According to r²SCAN, Ge1 Os5 Ta1 Ti3 in P2_1/m has a net spin moment of 0.00 Bohr magnetons per atom.

According to r²SCAN, N3 Sc1 V3 Zr2 in P4/mmm has a net spin moment of 0.03 Bohr magnetons per atom.

According to r²SCAN, In2 O9 Sc4 in P-3c1 has a net spin moment of 0.00 Bohr magnetons per atom.

At the r²SCAN level, SmEr3S6 in P21/m (remark: 4f moments left out) shows a net spin moment of 0.00 Bohr magnetons per atom.

At the PBE0 level, Ba23 Cu1 O30 Sr6 in P1 (remark: the magnetic order is undecided) shows a net spin moment of 0.02 Bohr magnetons per atom.

At the r²SCAN level, Ag3 Al1 In2 Mg4 S10 in C2 shows a net spin moment of 0.00 Bohr magnetons per atom.

At the r²SCAN level, Cu1 Ga1 S4 Sr1 Zn1 in I-4 shows a net spin moment of 0.00 Bohr magnetons per atom.

According to r²SCAN, Ba1 S4 W1 in Pnna has a net spin moment of 0.00 Bohr magnetons per atom.

At the r2SCAN+rVV10 level, CsKBa4O5 in P2/m shows a net spin moment of 0.00 Bohr magnetons per atom.

At the r²SCAN level, TiTaS4 in Cc shows a net spin moment of 0.00 Bohr magnetons per atom.

According to r²SCAN, Al15 B1 Co16 in P-1 has a net spin moment of 0.00 Bohr magnetons per atom.

According to r²SCAN, CsBa2La4Al3Ti2Ta2O22 in Cmcm has a net spin moment of 0.00 Bohr magnetons per atom.

According to r²SCAN, Bi1 Hf1 Ta1 in P4/nmm has a net spin moment of 0.00 Bohr magnetons per atom.

At the r²SCAN level, Au2 Hf3 N6 Zr4 in R-3m shows a net spin moment of 0.00 Bohr magnetons per atom.

At the r²SCAN level, Na3 O12 Sc2 V3 in Ia-3d shows a net spin moment of 0.00 Bohr magnetons per atom.

According to r2SCAN+rVV10, RbCaCl3 in Pnma has a net spin moment of 0.00 Bohr magnetons per atom.

At the r2SCAN+U level, Cu16 O24 Pb1 Sr7 in Pmmm shows a net spin moment of 0.00 Bohr magnetons per atom.

According to r²SCAN, C1 Hf3 Te1 in Cmcm has a net spin moment of 0.00 Bohr magnetons per atom.

According to DFT-LDA, B2 Ni4 P1 in Pnma has a net spin moment of 0.00 Bohr magnetons per atom.

According to r²SCAN, Al1 Zr1 in P6_3/mmc has a net spin moment of 0.00 Bohr magnetons per atom.

According to r²SCAN, Hf5In3N3 in R3m has a net spin moment of 0.00 Bohr magnetons per atom.

According to r²SCAN, Mg13Al2O16 in C2/m has a net spin moment of 0.00 Bohr magnetons per atom.

At the r2SCAN+rVV10 level, SbB3O6 in P63 shows a net spin moment of 0.00 Bohr magnetons per atom.

At the r²SCAN level, Mo1 Ta1 W2 in Pmma shows a net spin moment of 0.00 Bohr magnetons per atom.